First-principles data

- Y2ZnS4 (Pnma, orthorhombic): DFT (r2SCAN) bulk over shear modulus 2.39, longitudinal sound speed 5.47 km/s, transverse sound speed 2.83 km/s, mean sound speed 3.17 km/s, Debye temperature 327 K, minimum lattice thermal conductivity 0.74 W/(m K)
- Mn2Pd9Bi (P4/mmm, tetragonal): DFT (r2SCAN) electrons per atom (filled shells, Mn 3d) 5.4, band centre from the Fermi level (filled shells, Mn 3d) -2.93 eV, electrons per atom (filled shells, Pd 4d) 9.4, band centre from the Fermi level (filled shells, Pd 4d) -2.67 eV, electrons per atom (filled shells, Bi 6s) 1.7, band centre from the Fermi level (filled shells, Bi 6s) -11.22 eV
- Rb2KTlF6 (P2_1/c, monoclinic): DFT (r2SCAN) nearest neighbours (Tl–F) 2.17 Å, nearest neighbours (K–F) 2.57 Å, nearest neighbours (Rb–F) 2.81 Å
- Y3Ni7Si2 (R-3m, rhombohedral): DFT (r2SCAN) states at the Fermi level 0.71 per eV per atom
- Y4HfIr5 (P4/mmm, tetragonal), 193Ir Mössbauer spectrum: DFT (r2SCAN) mean isomer shift against Ir metal 1.33 mm/s
- Sr10Si10O (Immm, orthorhombic): DFT (r2SCAN) computed band gap 0.00 eV
- Y2PtGa (P4/mmm, tetragonal): DFT (r2SCAN) colour CIELAB (L*) 75, colour CIELAB (a*) 2, colour CIELAB (b*) 3, colour CIELAB (C*) 4
- Ta3PtN (P2_1/m, monoclinic): DFT (r2SCAN) nearest neighbours (Ta–N) 2.14 Å, nearest neighbours (Ta–Pt) 2.75 Å
- Zr2WMn3 (R-3m, rhombohedral): DFT (r2SCAN) mean interband ε2 from 800 to 2500 nm 35
- CoPS (P213): DFT (r2SCAN) formation energy -0.59 eV/atom
- SrCuInP2 (C2/m, monoclinic): DFT (r2SCAN) quadrupole coupling size (Cu) 57.2 MHz, highest NQR line (Cu) 28.6 MHz, field gradient Vzz (In) 23.2 ×10²¹ V/m², field gradient's asymmetry (In) 0.31, quadrupole coupling size (In) 432 MHz, highest NQR line (In) 71.5 MHz
- Y3Sc4S8 (C2/m): DFT (r2SCAN) width of hyperbolic range 0.00 eV, mean interband ε2 from 800 to 2500 nm 5.2
- Yb3Pd4 (R-3, rhombohedral): DFT (r2SCAN) states at Fermi level with spin-orbit coupling 2.57 per eV per atom
- Co3Te4 (C2/m, monoclinic): DFT (r2SCAN) plasma frequency 2.24 eV, rms Fermi velocity 3.44 ×10⁵ m/s, resistivity times mean free path 35.0 ×10⁻¹⁶ Ω m², lowest plasma frequency 1.46 eV, highest plasma frequency 2.99 eV, resistivity times mean free path along best axis 20.2 ×10⁻¹⁶ Ω m²
- SrRh2O6 (P-31m, trigonal): DFT (r2SCAN) computed least direct gap 0.27 eV
- Sc8Ge3PSe4 (R-3m, rhombohedral): DFT (r2SCAN) formation energy -1.54 eV/atom